Calculated properties

| Crystal | Space group | System | Theory | Remark | Result |
|---|---|---|---|---|---|
| HCl(ad) → Cl(ad) + H(ad) on the Si-terminated NbSi2(10-12) slab pre-dosed with 3.9 SiCl per nm² | - | surface cell area 1.53 nm² | RPBE//rev-vdW-DF2 | not checked against measurements | Δ_rE for separately adsorbed species -0.59 eV |
| m-hafnium oxide | - | defect pair of a S-for-O substitution and a Ti-for-Hf substitution (S_O–Ti_Hf), charge -1, spin 1/2, on the O site with 3 Hf at a mean 2.08 Å, about C1 symmetry, nucleus: Hf with 6 O at 2.04 to 2.29 Å and 1 S at 2.49 Å, 3.95 Å from the atom with the most spin | DD-PBE0 on HSE06 geometries | - | Voronoi spin population of the atom 0.008 electrons |
| gallium antimonide (GaSb) | F-43m, cubic | Fe_Ga substitutional defect at a 30° Shockley partial with Sb core, Burgers vector 1/6⟨112⟩, line along ⟨110⟩, glide plane (111), core structure: glide set, with its core atoms paired along the line, one defect per 17.3 Å of line | HSE06 on r2SCAN geometries | the same calculation in r2SCAN missed its lab check in Si; one charge is missing in this method; includes the potential of a charged line, which depends on the cell; an electronic state is unsure | E_b to the dislocation (E_b > 0 attractive), E_F − E_VBM = 0.1 eV 0.45 eV; E_b to the dislocation (E_b > 0 attractive), E_F − E_VBM = 0.65 eV 0.45 eV |
| wurtzite AlN | P63mc | C on N's site next to C on N's site, charge +3, spin 1/2, about Cs symmetry, nucleus: Al with 3 N at 1.85 to 1.86 Å and 2 C at 2.05 to 2.30 Å, 2.05 Å from the atom with the most spin | hybrid DFT (HSE06) | the isotropic part lacks core polarization | smallest-magnitude principal value of the ²⁷Al hyperfine tensor 85.2 MHz; intermediate-magnitude principal value of the ²⁷Al hyperfine tensor 86.1 MHz; principal ²⁷Al hyperfine coupling of largest magnitude 113 MHz |
| amorphous AlOF | - | ligand transfer F* + SOCl2 → Cl* + SOFCl, which hands Cl to a top Al atom (originally bonded to 4 F and 2 O), 1.39 nm² cell | HSE06-D3(BJ)//r2SCAN+rVV10 | not checked against measurements; one site of one small amorphous model; the starting site has a lower form | adsorption energy before reaction (negative if bound) -1.01 eV; reaction energy from the separated reactants to the separated products 0.17 eV; ΔE from separated reactants to adsorbed products, prior to desorption 0.56 eV |
| amorphous ternary oxide containing indium and gallium in a mole ratio of 3 to 1 | - | O atom (bonded to 4 In; 2.28 Å from the defect) at an O vacancy (charge +2; the missing O was bonded to 4 In; nearest metals In at 2.1 Å, In at 2.2 Å, In at 2.4 Å, In at 2.6 Å and In at 3.5 Å) | LAK on r2SCAN geometries | such values missed their lab check; a learned potential made the glass; the structure isn't a minimum in HSE06 | C_Q(¹⁷O) 2.99 MHz |
| initially bare anatase TiO2(001), after adsorbing 3.1 HF per nm² | - | removal of one surface atom as H2O(g), 1.28 nm² cell | HSE06//r2SCAN+rVV10 | not checked against measurements; a rebuilt layer, which a real surface needn't reach; an upper bound; the starting surface has a lower form | E_removal (easiest site found, any ligands from the surface) 0.56 eV |
| gaseous AlH(vinyl) | - | name: hydrido(vinyl)aluminium | binary-encounter-Bethe (BEB) theory on G0W0 levels//ωB97X-D3(BJ) | this method missed its lab check | maximum total ionisation cross section by electron impact 9.42 Å² |
| bare RuAl(110) | - | ordered monolayer of the phosphonic acid C10H6F17O3P (R-PO(OH)2 → RPO3H* + ½ H2, R = 1H,1H,2H,2H-perfluorodecyl) | BEEF-vdW on rev-vdW-DF2 geometries | this kind of calculation missed its lab check; r2SCAN+rVV10's magnetism here may be an artefact | molecular areal density of lowest energy per molecule (candidates 2.28, 2.66 and 3.19) 3.19 molecules/nm² |
| hexagonal gallium nitride | - | Os-for-Ga substitution (Os_Ga), charge 0, spin 1/2, about Cs symmetry, nucleus: N with 3 Ga at 1.92 to 1.96 Å and 1 Os at 2.05 Å, 2.05 Å from the atom with the most spin, mean of 2 alike | DD-PBE0 on HSE06 geometries | - | isotropic part of the nitrogen-14 hyperfine tensor 10.5 MHz; axial part b of the ¹⁴N hyperfine interaction (A∥ = a_iso + 2b) 3.04 MHz; ¹⁴N quadrupole coupling constant e²qQ/h 0.72 MHz; Voronoi spin population of the atom 0.060 electrons |
| Mo(110), with half a layer of O in threefold hollows (2×1), then modified (added F: 3.6 per nm²) | - | recoil ejection of F from the surface, momentum imparted along the outward normal to the topmost atom, F, held to the surface by 3 F-Mo bonds, 1.12 nm² surface cell at 0 K | DFT (r2SCAN) | this method missed its lab check on differences between elements' cohesive energies | unrelaxed removal energy of neutral F (all atoms fixed) 4.95 eV |
| the reactant complex of the gas-phase oxidative addition Pt(CH3)2(CO) + Cl2 → Pt(CH3)2Cl2(CO) | - | singlet | r2SCAN-D4//ωB97X-D3(BJ) | not checked against measurements | relative enthalpy ΔH at 298 K (isolated reactants taken as zero) -51.4 kJ/mol |
| amorphous In-Ga-Zn oxide (In:Ga:Zn = 2:3:1) | - | O atom (bonded to 1 In and 2 Ga; 2.98 Å from the defect) at an O vacancy (charge +2; the missing O was bonded to 2 In and 2 Ga; nearest metals Ga at 2.2 Å, In at 2.4 Å, In at 2.5 Å, Ga at 3.0 Å and Ga at 3.3 Å) | DFT (r2SCAN) | not checked against measurements; a learned potential made the glass; without the cell's charged background, about 0.2 eV higher per unit of positive charge; with the core hole its sign may differ | O 1s XPS binding energy shift (initial-state approximation) referenced to the mean of all O sites in the defect-free film 0.39 eV; initial-state chemical shift of the O 1s XPS binding energy from the same atom's defect-free value 0.25 eV |
| amorphous InGaZnO4 | - | O atom (bonded to 1 In and 2 Ga; 3.24 Å from the defect) at interstitial H (charge +1; as a hydroxyl; nearest metals Ga at 2.6 Å, In at 2.7 Å, In at 2.7 Å, Ga at 3.0 Å and Zn at 3.4 Å) | LAK on r2SCAN geometries | such values missed their lab check; a learned potential made the glass; includes a lasting rearrangement of the glass | C_Q(¹⁷O) 5.58 MHz |
| interstitial Ni in amorphous As2Se3 | - | for q = 0, averaged over cells with only the lowest-energy site of each counted | r2SCAN+rVV10 on r2SCAN geometries | not checked against measurements; a learned potential made the glass; the guest binds to a flaw of the glass in some cells | solution energy relative to bulk Ni -0.41 eV; solution energy relative to a free nickel atom -5.26 eV |
| CCHCHCHCHC adsorbed on Si/Ti-terminated C54-TiSi2(131) (axes a < b < c) | - | - | optB88-vdW//rev-vdW-DF2 | the same calculation in rev-vdW-DF2 missed its lab check | formation energy ΔE_f with respect to gaseous CH4 and H2 6.23 eV |
| cubic boron nitride | - | Si at an interstitial site (Si_i), charge state +2 | hybrid DFT (HSE06) | from a small supercell, whose images affect the defect strongly | on-site force constant of Si along the softest direction 42.1 eV/Å²; on-site force constant of Si along the intermediate principal axis 46.9 eV/Å²; on-site force constant of Si along the stiffest direction 50.4 eV/Å² |
| amorphous ternary oxide containing gallium and zinc in a mole ratio of 1 to 1 | - | O atom (of a hydroxyl; neighbours Zn at 1.94 Å (which has 4 O), Zn at 2.05 Å (6 O); H at 0.975 Å; 0.97 Å from the defect) at interstitial H (charge -1; as a hydroxyl; nearest metals Zn at 2.2 Å, Zn at 2.5 Å, Ga at 2.7 Å, Ga at 2.8 Å and Ga at 3.0 Å) | LAK on r2SCAN geometries | such values missed their lab check; a learned potential made the glass; metals trap two of the electrons | C_Q(¹⁷O) -5.14 MHz; quadrupolar asymmetry parameter η_Q 0.58 |
| monoclinic ZrO2 | P21/c | La on Zr's site next to interstitial H, charge -1, spin 1/2, about C1 symmetry, nucleus: Zr with 7 O at 2.14 to 2.23 Å and 1 H at 2.37 Å, with the most spin | DD-PBE0 on HSE06 geometries | not checked against measurements; this charge is never the stable one | ⁹¹Zr quadrupole coupling constant C_Q -21.2 MHz |
| Ga2O3 in the amorphous phase | - | O atom (bonded to 3 Ga; 3.10 Å from the defect) at an O vacancy with one H 2.3 Å away (charge -1; as H on metal; the missing O was bonded to 3 Ga; the metals nearest to the vacant site are Ga at 1.0 Å, Ga at 1.7 Å, Ga at 3.0 Å, Ga at 3.5 Å and Ga at 3.6 Å) | DFT (r2SCAN) | such values missed their lab check; a learned potential made the glass; metals trap two of the electrons; includes a lasting rearrangement of the glass | C_Q(¹⁷O) 5.26 MHz; quadrupolar asymmetry parameter η_Q 0.29 |
| bilayer of GaSe-type Ga2SSe (S-Ga-Ga-Se from the bottom) on H-MoTe2 in AbA CaaC stacking | - | stacking order: bottom → top, anions: uppercase, in-plane lattices: strained to match | optB86b-vdW | not checked against measurements | change in electrostatic potential from the bottom vacuum to the top vacuum 289.4 mV; interlayer shear phonon frequency with the layers treated as rigid 12.9 cm-1; rigid-layer breathing mode frequency 24.9 cm-1 |
| cubic yttrium oxide | Ia-3, cubic | defect pair of a N-for-O substitution and a Si-for-Y substitution (N_O–Si_Y), charge -1, spin 1/2, on the Y site with 6 O at a mean 2.28 Å, about C1 symmetry, nucleus: Si with 3 O at 1.69 to 1.73 Å and 1 N at 1.74 Å, part of the defect, 3.77 Å from the atom with the most spin | hybrid DFT (HSE06) | this charge is never the stable one; the isotropic part lacks core polarization | ²⁹Si principal hyperfine coupling constant (smallest in magnitude) -17.2 MHz; middle principal silicon-29 HFC value by magnitude -17.4 MHz; largest-magnitude principal value of the ²⁹Si hyperfine tensor -19.8 MHz |
| the aqueous cleavage of the Si-Si bond of SiH(SiH3)2-SiH3 (a cluster model of silicon) by F⁻ | - | 4 further explicit waters, etchant at 1 mol/L, associative path | ωB97M-V/SMD//B3LYP-D4 | this method missed its lab check | electronic energy of the reactant complex relative to the isolated reactants -34.8 kJ/mol; electronic energy change from the separated reactants to the first transition state (forming the Si-F bond) -2.6 kJ/mol; ΔE_el (separated reactants → INT1 adduct) -5.3 kJ/mol; electronic energy change from the isolated reactants to the second intermediate (bond cleaved, center bearing a new group) 41.6 kJ/mol; INT3 ΔE_el vs. isolated reactants (bond broken, new group bound to the centre) 50.7 kJ/mol; E_el(TS4, H transfer) − E_el(separated reactants) 60.4 kJ/mol |
| α-cristobalite SiO2(101) slab with single (Q3) silanols at a coverage of 4.9 nm⁻² | - | O atom (in ClOV; bonded to V; accepting an H bond from O) of the adsorbed product of the step O-VOCl2* + H → O-VOCl* + HCl (earlier: VOCl3 binds at O-H and loses Cl as HCl), areal coverage of 0.61 per square nanometer | PBEsol ΔSCF on r2SCAN+rVV10 geometries | not checked against measurements; the product may have lower forms | O 1s core-electron binding energy shift (ΔCEBE) relative to O bound to V in an isolated VOCl3 molecule -1.63 eV |